Calculated properties

amorphous ternary In-Zn-O oxide, In:Zn = 2:1 by atom count was studied in G₀W₀@r2SCAN (remark: a learned potential made the glass; larger cells give narrower gaps), where its calculated band gap counting localized tail states as band states equals 2.17 eV.
Cu5As2 in Ibam (r2SCAN structure, axes c < a < b) was studied in PBEsol + Boltzmann transport with a constant relaxation time (remark: the same calculation in r2SCAN missed its lab check on Hall coefficients for a constant mean free path), where its ordinary Hall effect (OHE) coefficient in a weak a-axis magnetic field at 295 K (negative for electrons) equals 1.25 ×10⁻¹⁰ m³/C, its ordinary low-field Hall coefficient R$_H$ for B ∥ b at 295 K (negative for electrons) equals 0.883 ×10⁻¹⁰ m³/C, its ordinary weak-field Hall coefficient at 295 K with the field along the c axis (negative for electron-like carriers) equals 1.35 ×10⁻¹⁰ m³/C and its low-field ordinary Hall constant at 295 K, averaged over field directions (positive if hole-like) equals 1.16 ×10⁻¹⁰ m³/C.
HF + Si(NH$_2$)$_3$(OSiH$_3$) → SiF(NH$_2$)$_3$ + SiH$_3$(OH) (in water) (undissociated molecules at 1 mol/L in pure water, no explicit solvent) was studied in PBE0-D3(BJ)/SMD//B3LYP-D4 (remark: checked against only a few measurements; the continuum hydrates HF too weakly), where its ΔG at 25 °C equals -36.9 kJ mol⁻¹.
An O atom (bonded to 1 In, 1 Ga and 1 Zn at 1.87 to 2.20 Å) in In-Ga-Zn oxide (amorphous, 1:2:1 metal atomic ratio) (defect-free, quenched sample 1) was studied in r2SCAN with semicore states (remark: such values missed their lab check; a learned potential made the glass), where its electric quadrupole coupling constant C_Q of the O-17 nucleus equals 4.53 MHz.
Within LAK on r2SCAN geometries, an O atom (neighbours Ga at 1.88 Å (which has 3 O), Zn at 1.95 Å (4 O), Zn at 2.01 Å (4 O), In at 2.39 Å (5 O); 2.67 Å from the defect) at an O vacancy holding one H (charge -1; as H on metal; the missing O was bonded to 1 In, 1 Ga and 1 Zn; nearest metals Ga at 2.0 Å, In at 2.1 Å, Zn at 2.4 Å, In at 3.2 Å and Zn at 3.5 Å) in amorphous In-Ga-Zn oxide (In:Ga:Zn = 1:1:4) (remark: such values missed their lab check; a learned potential made the glass; it may ionize in a larger cell; metals trap two of the electrons, and in HSE06 such forms are almost never as stable as charge +1) is found to have an electric quadrupole coupling constant C_Q of the O-17 nucleus of -2.19 MHz and a η (EFG) of 0.21.
Ru substituting for Ti (RuTi) in anatase (TiO$_2$) was studied in G₀W₀@r2SCAN + r2SCAN relaxation energies (remark: less sure for a partly filled d or f shell; a charge may not be stable; the host's gap is unsure; a doubtful quasiparticle; not converged with the cell's size; not checked against measurements), where its (-1/-2) CTL above the VBM equals 3.35 eV.
CH$_2$NH(ads) → CH$_2$N(ads) + H(ads) on the Ru(10$\bar{1}$5) surface was studied in r2SCAN+rVV10//rev-vdW-DF2 (remark: the same calculation in rev-vdW-DF2 missed its lab check), where its forward barrier E$_a$,fwd, referenced to the adsorbed reactant equals 1.18 eV and its transition-state energy relative to the gas-phase reactant equals -1.42 eV.
Within r2SCAN+rVV10, the reaction RuCpEt(CO)2 → Ru(C5H5)Et(CO)* + CO (RuCpEt(CO)2 = dicarbonyl(cyclopentadienyl)(ethyl)ruthenium) on Si(100)-(2×1), with one H on each dimer atom (1.18 nm² cell) (remark: this method missed its lab check on barriers; a lower path may exist) is found to have a reaction barrier from the adsorbed state of 2.31 eV and a transition-state energy relative to the separated reactants of 1.79 eV.